DFT results

At the GGA-PBE level, Y2BAlN4 [Pmm2] shows a density of states within about 0.2 eV of the Fermi level of 0.030 states/eV per atom.
At the r²SCAN level, rock-salt LuS [Fm-3m] shows a density of states within about 0.2 eV of the Fermi level of 0.405 states/eV per atom and a mean Fermi velocity of 9.601 10⁵ m/s.
At the GGA-PBEsol level, Hf4TiN5 [C2/m] shows a density of states within about 0.2 eV of the Fermi level of 0.351 states/eV per atom.
According to r²SCAN, Zn2GaInNi4 [Pmmm] has a density of states within about 0.2 eV of the Fermi level of 0.523 states/eV per atom.
According to DFT-LDA, InAlSe3 [P63/mmc] (on the lattice of YAlSe3) (remark: doubtful) has a density of states within about 0.2 eV of the Fermi level of 0.028 states/eV per atom.
According to GGA-PBEsol, Ba2RuPbO6 [P4/mmm] (+1.2% uniaxial strain along [100]) (remark: doubtful) has a density of states within about 0.2 eV of the Fermi level of 0.189 states/eV per atom and a spin polarisation near the Fermi level of -30.08 %.
At the r²SCAN level, MoZrHf2N4 [P4mm] (pressure: 2 GPa) shows a density of states within about 0.2 eV of the Fermi level of 0.409 states/eV per atom.
At the GGA-PBE level, HgNi4Fe3 [Pmmm] (+1.6% biaxial (001) strain at constant perpendicular cell length) shows a density of states within about 0.2 eV of the Fermi level of 0.826 states/eV per atom, a spin polarisation near the Fermi level of -57.03 %, a largest spin moment on one atom of 2.842 μB, an energy relative to the unstrained cell of 6.303 meV/atom and a mean in-plane stress, positive in tension of 5.200 GPa.
According to r²SCAN+rVV10, In2B3N3As2 [R3m] (pressure: 1.5 GPa) (remark: doubtful) has a density of states within about 0.2 eV of the Fermi level of 0.142 states/eV per atom.
At the SCAN level, Ge5C [P3m1] (remark: doubtful) shows a density of states within about 0.2 eV of the Fermi level of 0.065 states/eV per atom.
At the r²SCAN level, CuAg [P3m1] shows a density of states within about 0.2 eV of the Fermi level of 0.270 states/eV per atom and a mean Fermi velocity of 11.92 10⁵ m/s.
At the rev-vdW-DF2 level, Ta [Im-3m] shows a density of states within about 0.2 eV of the Fermi level of 1.330 states/eV per atom and a mean Fermi velocity of 6.009 10⁵ m/s.
At the GGA-PBEsol level, FeTiH2 [Cmmm] (remark: doubtful) shows a density of states within about 0.2 eV of the Fermi level of 0.699 states/eV per atom.
At the DFT-LDA level, a sheet of WVS4 (on the lattice of WMoS4) shows a density of states within about 0.2 eV of the Fermi level of 0.499 states/eV per atom.
At the r²SCAN+rVV10 level, AlRuLa2O6 [P4/mmm] (pressure: 3 GPa) shows a density of states within about 0.2 eV of the Fermi level of 0.164 states/eV per atom and a spin polarisation near the Fermi level of -84.39 %.
At the GGA-PBE level, a two-dimensional structure of ZrSnSe2Te2 (under an in-plane biaxial strain of -1.2%) (remark: doubtful) shows a density of states within about 0.2 eV of the Fermi level of 0.204 states/eV per atom.